Calculated properties

Bi3CuS5 (C2/m, #12) was studied in r2SCAN, where its elastic constant (C46) equals -1.5 GPa.
Mg3Ga2Se6 (R3) was studied in r²SCAN+rVV10, where its mean Bader charge (Mg) equals 1.64 e, its mean Bader charge (Ga) equals 1.11 e and its mean Bader charge (Se) equals -1.19 e.
Li3ReH6 (Cmc21, #36) was studied in r²SCAN shifted to the HSE06 gap, where its calculated onset above band gap equals 0.49 eV, its onset of direct absorption at 10 per μm equals 3.16 eV, its direct absorption at 589 nm equals 0.00 per μm and its efficiency of an ideal solar cell 0.5 μm thick by direct absorption equals 4.8 %.
CaRu2Ga3 (P6/mmm) was studied in r2SCAN, where its quadrupole coupling size (Ru) equals 15.2 MHz, its highest NQR line (Ru) equals 4.56 MHz, its field gradient Vzz (Ga) equals -12.5 ×10²¹ V/m², its field gradient's asymmetry (Ga) equals 0.97, its quadrupole coupling size (Ga) equals 51.5 MHz and its highest NQR line (Ga) equals 29.5 MHz.
Within r2SCAN, Mg2Zr3TiC2 (P3m1, #156) is found to have a log moment slope with log volume of -6.95 and a hydrostatic bulk modulus of 91.3 GPa.
Within r²SCAN+rVV10, C14H7N3O6 (P2/c) is found to have a mean Bader basin volume (C) of 9.8 Å³, a mean Bader basin volume (H) of 6.0 Å³, a mean Bader basin volume (O) of 16.7 Å³ and a mean Bader basin volume (N) of 7.9 Å³.
Within r2SCAN, Y2NiAuC (P4/mmm) is found to have a shear modulus of 52.3 GPa, a Young's modulus of 137 GPa, a Poisson ratio of 0.31, a density of 8.12 g/cm³, a hydrostatic bulk modulus of 116 GPa and a universal anisotropy index of 0.76.
RbAlBr6 (P1, #1) was studied in HSE06, where its calculated band gap equals 3.31 eV.